We ran r2SCAN on InAl2Sb3 (Cmc21, No. 36) and found that its ε_∞ (r2SCAN) is 11.08. We ran r2SCAN on TiSi2O6 (C2/c, No. 15) and found that its ρ is 3.17 g/cc, its energy above the lowest-energy combination of other phases is 23 meV/atom and its cohesive energy per atom is 6.53 eV/atom. We ran PBEsol on Cu15BeB16PSe31 (P1, No. 1) and found that its calculated bandgap is 1.26 eV. We ran r2SCAN on the (100) surface of Os4GeSi3 (P21) and found that its r2SCAN E_ads(CH4, molecular) is -0.22 eV. We ran r2SCAN+rVV10 on the (001) Sc4Cr5MoO24 surface (P1, No. 1) and found that its electron affinity at the semilocal level is 6.95 eV and its semilocal IP is 9.03 eV. When Bi4Sb3Br21 (R-3) is calculated with r2SCAN+rVV10, the cell volume per atom is 34.6 Å3/atom. When AgAlSeS (P1, No. 1) is calculated with r2SCAN+rVV10, the E_f is -0.80 eV/atom. When the (0001) surface of Zr4Hg4C3 (P-3m1) is calculated with r2SCAN, the workfunction is 4.27 eV. When the (100) GaCrO3 surface (C2/c, No. 15) is calculated with RPBE, the RPBE ΔE_ads(*O) is 3.50 eV, the RPBE-calculated adsorption energy E_ads for CO is -0.19 eV and the DFT-RPBE adsorption energy of atomic oxygen minus that of CO is 3.69 eV. We ran r2SCAN on the (01-14) Tb4Zr2N5 surface (P-3m1, No. 164) and found that its workfunction is 2.40 eV. We ran r2SCAN+D4 on GaAl2Se3 (C2/m, No. 12) and found that its magnetic moment is 0.00 μ_B/atom. We ran r2SCAN on MgAl2SiC3 (Pmn21, No. 31) and found that its E_f is -0.17 eV/atom. We ran r2SCAN on Ba2RhO4 (I4/mmm, No. 139) and found that its shear modulus is 50 GPa and its Young's modulus is 132 GPa. When ZnCo2N2 (C2/m, No. 12) is calculated with r2SCAN, the shear modulus is 31 GPa and the Young's modulus is 85 GPa. When Rb3TlCu2Nb2O2Te6 (P21, No. 4) is calculated with DD-r2SCANH with spin-orbit coupling, the calculated bandgap is 2.31 eV. We ran r2SCAN on NaNbN2 (P21/c, No. 14) and found that its cell volume per atom is 12.3 Å3/atom. We ran r2SCAN on the (010) FeSiAsP surface (Pnma, No. 62) (treated as non-magnetic) and found that its surface energy γ is 1.44 J m-2. When the (01-18) surface of SrHf2ZrN4 (R-3m) is calculated with r2SCAN, the workfunction is 1.91 eV. When Fe5Co4Si (R-3m) is calculated with r2SCAN, the shear modulus is 122 GPa and the Young's modulus is 308 GPa. When a neutral copper vacancy (V_Cu) in Cu2NiAlS4 (P-42m, No. 111) is calculated with r2SCAN, the net magnetic moment of the vacancy supercell relative to the pristine supercell is 0.15 μ_B. We ran r2SCAN on Ta3Co2Au2 (I4/mmm, No. 139) and found that its E_f is -0.12 eV/atom. When Mg2NiO3 (P4/mmm, No. 123) is calculated with HSE06, the largest atomic magnetic moment is 1.68 μ_B, the net magnetization is 0.00 T and the E(lowest non-FM order) − E(FM) is -89 meV per magnetic atom. We ran r2SCAN+rVV10 on InSn2Sb (R3m, No. 160) (remark: 39% if the elements aren't told apart) and found that its surface area fraction of the dominant form on the equilibrium crystal shape is 26 %. We ran HSE06 on Sr5LaV2O7N3 (P21) and found that its calculated bandgap is 3.31 eV.